First-principles data

Crystal; Symmetry; System; Functional; Result
NaCuC2; P4/mmm; -2% (110) biaxial strain; r2SCAN; "strain energy per atom 11.45 meV/atom; mean biaxial stress (tension positive) -5.658 GPa"
In3Al2P3As2; Imm2; -2% (001) biaxial strain; PBEsol; "strain energy per atom 5.997 meV/atom; mean biaxial stress (tension positive) -2.021 GPa"
zinc-blende ZnS; F-43m; -2% [001] uniaxial strain; PBEsol+D3(BJ); "strain energy per atom 1.318 meV/atom; uniaxial normal stress (compression negative) -1.079 GPa"
Mg3ZnTe4; P-43m; +4.5% (111) biaxial strain; PBEsol; "strain energy per atom 26.19 meV/atom; mean biaxial stress (tension positive) 2.811 GPa"
Cu2HgGeSe2Te2; Fmm2; +1.6% biaxial strain in the (010) plane; HSE06; "strain energy per atom 4.065 meV/atom; mean biaxial stress (tension positive) 1.536 GPa"
In2Ga2AsSb3; Pmm2; (100) biaxial strain, ε_∥ = +2%, ε_⊥ = 0; rev-vdW-DF2; "strain energy per atom 7.674 meV/atom; mean biaxial stress (tension positive) 1.882 GPa"
Mg2PN3; Cmc21; +2% (100) biaxial strain; PET-OMat-S (machine-learned potential); "strain energy per atom 7.382 meV/atom; mean biaxial stress (tension positive) 5.359 GPa"
ZnPbF6; R-3; +1% [1-100] uniaxial strain; PBEsol; "strain energy per atom 0.113 meV/atom; uniaxial normal stress (compression negative) 0.250 GPa"
Ruddlesden-Popper Ba2SnO4; I4/mmm; +0.5% uniaxial strain along [001]; r2SCAN; "strain energy per atom 0.192 meV/atom; uniaxial normal stress (compression negative) 0.786 GPa"
HgMgSe2; Pmc21; +3.6% biaxial strain in the (001) plane; MS2; "strain energy per atom 17.32 meV/atom; mean biaxial stress (tension positive) 2.738 GPa"
TeS2; R-3m; +3.6% [11-20] uniaxial strain; PET-OMat-S+D3(BJ) (machine-learned potential); "strain energy per atom 6.103 meV/atom; uniaxial normal stress (compression negative) 2.179 GPa"
TaPtAl; F-43m; -2.4% uniaxial strain along [110]; mBEEF; "strain energy per atom 7.800 meV/atom; uniaxial normal stress (compression negative) -5.703 GPa"